Formula; Symmetry; Functional; Remark; Result
YWB4; P6/mmm; r²SCAN; "without scattering by electrons; metallic, and in good metals electrons carry most of the heat; the lattice part leaves out scattering by electrons, so may be too high"; "lattice contribution to the thermal conductivity along a at 300 K (Boltzmann transport, r2SCAN functional) 47.48 W/(m K); r2SCAN lattice thermal conductivity κL in the b direction at 300 K from the phonon Boltzmann equation 47.48 W/(m K); κph ∥ c (300 K, BTE, r2SCAN) 15.82 W/(m K); lattice contribution to the thermal conductivity at 300 K (directional average, single isotope per element, r2SCAN + BTE) 41.46 W/(m K); largest principal value of the r2SCAN BTE lattice thermal conductivity tensor at 300 K 47.48 W/(m K)"
CuPd3O4; Pnnm; r²SCAN+rVV10; without scattering by spins; "lattice contribution to the thermal conductivity along a at 300 K (Boltzmann transport, r2SCAN functional) 53.87 W/(m K); r2SCAN lattice thermal conductivity κL in the b direction at 300 K from the phonon Boltzmann equation 57.43 W/(m K); κph ∥ c (300 K, BTE, r2SCAN) 57.56 W/(m K); lattice contribution to the thermal conductivity at 300 K (directional average, single isotope per element, r2SCAN + BTE) 61.13 W/(m K); largest principal value of the r2SCAN BTE lattice thermal conductivity tensor at 300 K 57.56 W/(m K)"
Cd3O8Sb2; C2/m; r²SCAN; -; "lattice contribution to the thermal conductivity along a at 300 K (Boltzmann transport, r2SCAN functional) 4.61 W/(m K); r2SCAN lattice thermal conductivity κL in the b direction at 300 K from the phonon Boltzmann equation 8.15 W/(m K); κph ∥ c (300 K, BTE, r2SCAN) 6.84 W/(m K); MFP below which phonons contribute 50% of κ_lat at 300 K (r²SCAN, BTE) 41.3 nm; lattice contribution to the thermal conductivity at 300 K (directional average, single isotope per element, r2SCAN + BTE) 6.63 W/(m K); four-phonon scattering fraction for heat-carrying modes at 300 K from the Boltzmann transport equation with r2SCAN 6.1 %"
Fe2H12Li2LuY; P-4m2; r²SCAN; -; "lattice contribution to the thermal conductivity along a at 300 K (Boltzmann transport, r2SCAN functional) 5.28 W/(m K); r2SCAN lattice thermal conductivity κL in the b direction at 300 K from the phonon Boltzmann equation 5.28 W/(m K); κph ∥ c (300 K, BTE, r2SCAN) 4.31 W/(m K); MFP below which phonons contribute 50% of κ_lat at 300 K (r²SCAN, BTE) 42.2 nm; lattice contribution to the thermal conductivity at 300 K (directional average, single isotope per element, r2SCAN + BTE) 4.97 W/(m K); four-phonon scattering fraction for heat-carrying modes at 300 K from the Boltzmann transport equation with r2SCAN 7.0 %"